{"formula": "AgZnGaSe3", "sg": "Cm", "case": "uniaxial strain ∥ [010]: +1.5%", "xc": "HSE", "average volume per atom [A^3/atom]": 24.6}
{"formula": "CoMn", "sg": "P4/mmm", "xc": "rMS-RPBEl", "magnetization M [Bohr magnetons per atom]": 0.01}
{"formula": "CdZn2HgTe4", "sg": "I-4", "xc": "sX-LDA", "theoretical direct band gap [eV]": 1.125}
{"formula": "Sr2PbO2S2", "sg": "C2/m", "xc": "WC", "theoretical E_gap [eV]": 1.19}
{"formula": "MgCu7S5Se3", "sg": "P3m1", "xc": "GGA-PBEsol", "electronic DOS in a window of about ±0.4 eV centered on the Fermi energy [states/eV per atom]": 0.738}
{"formula": "NiZn7", "sg": "Fm-3m", "case": "ε_biax = -3.6% in the (111) plane, all other strains zero", "xc": "r²SCAN", "theoretical E_gap [eV]": 0.00}
{"formula": "BaOsPtO6", "sg": "P-31c", "xc": "GGA-PBEsol", "spin polarization near the Fermi level [%]": 43.59, "maximum atom-resolved spin moment [Bohr magnetons]": 1.255}
{"formula": "GdLa2O4Cl", "sg": "P4/mmm", "xc": "SevenNet-l3i5 (machine-learned potential)", "remark": "without LO-TO splitting", "highest-frequency Γ mode without LO–TO splitting [1/cm]": 519}